Simulation summary

Q: What does GGA-PBEsol give for the (100) surface plane of Co2HfSi2 [I4/mmm] (7.4 Å thick film)?
A: The ⟨dNN⟩ is 2.322 Å, the separation of the film's two opposite outermost atomic planes is 5.883 Å and the minimum atomic pair distance r_min is 2.184 Å.

Task: estimate the WC result for the (110) surface of zinc-blende SiGe [F-43m] (5.9 Å film, hydrogen-capped).
Answer: surface energy referenced to the bulk and molecular H2 0.274 J/m^2

Q: What does LDA give for the (110) surface plane of CsCl-type HgLi [Pm-3m] (6.9 Å thick film)?
A: The near-Fermi-level density of states (DOS, window half-width ≈ 0.2 eV) is 0.334 states/eV per atom.

Q: What does PET-OMat-S (machine-learned potential) give for GeNiPtSi [Pmn2_1]?
A: The atomic volume is 14.6 Å3/atom.

Q: What does PBE+D3(BJ) give for an atomically thin sheet of BrOTi [Pmmn] (layer number N = 1)?
A: The cleavage energy Ecl is 0.33 J/m^2.

Task: estimate the revPBE result for the (010) surface plane of O4SiTi [Cmmm] (12.7 Å thick film).
Answer: theoretical bandgap energy 1.19 eV

Task: estimate the HSE06@PBE result for the (100) surface plane of AgF2Li [Pmn2_1] (9.4 Å thick film).
Answer: IP 7.52 eV

Q: What does MACE-MPA-0 (machine-learned potential) give for CdAgAsO4 [Cmcm]?
A: The atomic volume is 14.2 Å3/atom.

Q: What does PBE+D3(BJ) give for the (010) surface plane of ordered AlP0.75As0.25 [Cm] (5.9 Å thick film) (remark: doubtful: it includes the strain energy of another functional's geometry)?
A: The surface formation energy is 1.15 J/m^2.

Task: estimate the RPBE result for Ca3CdCl12Rb4 [Im-3m] (remark: doubtful: it includes the strain energy of another functional's geometry).
Answer: RbCaCl3–RbCdCl3 mixing energy (Pm-3m endmembers as reference) 1.261 meV atom⁻¹

Task: estimate the GGA-PBE result for the (001) surface of Bi2Se3 [Pnma] (11.4 Å film).
Answer: conduction band minimum below the vacuum level 4.40 eV

Q: What does GGA-PBE give for Li2CuO2 [Immm] (remark: doubtful)?
A: The near-Fermi-level density of states (DOS, window half-width ≈ 0.4 eV) is 0.446 states/eV per atom.